We ran DFT-r2SCAN on CaSnO3 (Pnma) (element: O, face: (0 1 0)) and found that its formation energy of a surface O vacancy is 2.82 eV.

We ran r²SCAN+rVV10 on the (11-1) facet of ScRe2O6 (P21/c) and found that its WF is 5.5 eV.

When Ag3SbTe4 (I-42m) is calculated with DFT-HSE06, the theoretical energy band gap is 0.1 eV.

We ran r²SCAN+rVV10 on La3GaSe2 (Fddd) and found that its K0 is 63 GPa.

When Ho2MgTiO6 (P21/c) is calculated with r²SCAN (on a learned potential's structures, which DFT didn't relax again where its forces were small, with any size correction from that potential's own relaxations), the interstitial H migration barrier along the lowest-energy path is 0.541 eV.

When the (101) surface of FeB-type HfB (Pnma) is calculated with DFT (LDA), the specific surface energy is 2.8 J/m^2.

When Ba2SiTe4 (P21/m) is calculated with DFT-r2SCAN, the electronic part of the relative permittivity at the r²SCAN level is 6.89.

When a hydrogen interstitial in Zr3O (R-3c) is calculated with DFT-r2SCAN, the interstitial hydrogen binding energy is 0.53 eV, the excess volume of the cell with one added H atom over the pristine cell is 0.7 Å^3 and the change in total cell magnetisation on addition of one hydrogen atom is 0.00 μB.

We ran r²SCAN+rVV10 on ordered Mg0.2Zn0.8Te (I-4m2) and found that its mean atomic volume is 29 Å3/atom.

When PbMg8Cd7Se8S8 (Cm) is calculated with HSEsol, the theoretical fundamental gap including spin–orbit effects is 2.00 eV, the crystal density is 4.21 g/cm^3 and the energy relative to competing phases is 95 meV atom⁻¹.

We ran DFT-r2SCAN on TiMnPt2 (P4/mmm) and found that its largest atomic magnetic moment is 4.09 μB, its magnetic polarization J is 0.12 T, its modulus of the electron spin polarization P(EF) is 19 % and its min(E_non-FM) − EFM is -137 meV per magnetic atom.

When interstitial He in Fe7Pt6 (R-3m) is calculated with DFT-r2SCAN, the interstitial helium binding energy is -4.10 eV, the excess volume of the cell with one added He atom over the pristine cell is 11.9 Å^3 and the change in total cell magnetisation on addition of one helium atom is 0.93 μB.

We ran HSE06, as a correction to r²SCAN+rVV10 on the (110) facet of Cu2InAlTe4 (I-4) and found that its ionization energy of the lowest-energy surface (HSE06) is 5.31 eV and its depth of the HSE06 conduction band minimum below the vacuum level is 3.56 eV.

We ran r²SCAN+U+rVV10 on CdMnI4 (C2/m) and found that its net magnetization is 0.0 μB/atom.

When the (100) facet of HfNiBi (Pmma) is calculated with the study of adsorption in HSE06 (starting from r²SCAN's structures), the HSE06-calculated hydrogen adsorption energy ΔE_H is -1.102 eV.

When the (131) surface of ScIn2 (Cmmm) is calculated with RPBE, the ΔE_ads of undissociated H2 at the RPBE level is -0.14 eV.